formula	space group	theory	result
Na2RhO2F	P-3m1	r2SCAN	shortest Rh–O distance 2.08 Å; shortest Na–F distance 2.27 Å; shortest Na–O distance 2.37 Å
Hf$_4$CuSi$_4$	#12	r2SCAN	C44 128 GPa; C55 94.4 GPa; C66 102 GPa; C15 -0.7 GPa; C25 -1.8 GPa; C35 16.6 GPa
Ca$_2$Pt$_3$Ge	#166	r2SCAN	interband contribution to ε$_2$ at 0.5 eV 72; interband contribution to ε$_2$ at 0.75 eV 54; interband contribution to ε$_2$ at 1 eV 35; interband contribution to ε$_2$ at 1.25 eV 22; interband contribution to ε$_2$ at 1.5 eV 19; interband contribution to ε$_2$ at 2 eV 16
Rb$_2$CaCu$_2$Cl$_6$	#12	r²SCAN+rVV10	electric field gradient (EFG) V$_{zz}$ at rubidium nuclei -1.00 ×10²¹ V/m²; Rb quadrupolar asymmetry parameter η$_Q$ 0.73; unsigned quadrupole coupling constant (QCC) of Rb 3.24 MHz; highest pure quadrupole resonance frequency of rubidium 1.76 MHz; electric field gradient (EFG) V$_{zz}$ at calcium nuclei -0.91 ×10²¹ V/m²; Ca quadrupolar asymmetry parameter η$_Q$ 0.60
CsKTeF$_6$	#143	HSE06	computed energy band gap 6.20 eV
Ag$_2$Co$_3$F$_8$	#12	r²SCAN+U	electric field gradient (EFG) V$_{zz}$ at silver nuclei -3.57 ×10²¹ V/m²; Ag quadrupolar asymmetry parameter η$_Q$ 0.95
Ca2YPd3	Cmmm	r2SCAN	interband contribution to ε$_2$ at 0.5 eV 25; interband contribution to ε$_2$ at 0.75 eV 23; interband contribution to ε$_2$ at 1 eV 38; interband contribution to ε$_2$ at 1.25 eV 32; interband contribution to ε$_2$ at 1.5 eV 21; interband contribution to ε$_2$ at 2 eV 7.7
Cu$_4$Zn$_5$Si	#12	r2SCAN	unscreened Drude plasma energy 6.61 eV; lowest of the three principal unscreened plasma energies 6.08 eV; lowest volume plasmon energy E$_p$ 14.46 eV; localised surface plasmon Q factor (−ε$_1$/ε$_2$) for 633 nm light 0.76; fraction of incident sunlight absorbed by an opaque specimen 25 %; luminous transmittance of a 10 nm thick film 22 %